DFT results

| Crystal | Case | Method | Remark | log10 k_fwd (s⁻¹) at 200 °C | log10 k_fwd (s⁻¹) at 300 °C | log10 k_fwd (s⁻¹) at 400 °C |
|---|---|---|---|---|---|---|
| reaction Ru(Me-amd)2(CO)* → Ru(Me-amd)(CO)* + Me-amd* on Ru(10-11) | Me-amd: N,N'-dimethylacetamidinate | harmonic transition-state theory on rev-vdW-DF2 | this method missed its lab check on barriers | 7.5 | 8.6 | 9.5 |
| reaction MoO* → Mo* + O* on Mo(110) precovered with 10.7 O per nm² | slab area 1.12 × 10⁻¹⁴ cm² per cell | harmonic transition-state theory on optB88-vdW//rev-vdW-DF2 | the same calculation in rev-vdW-DF2 missed its lab check on clean surfaces' barriers; the layer rearranges into a higher form than its reference, and a lower one may exist; an adsorbed state may be short-lived; the layer has a lower arrangement that the search missed; the saddle has no imaginary mode on a rigid slab; may be too fast, as any rise to the separated fragments isn't counted | 3.2 | 4.9 | 6.1 |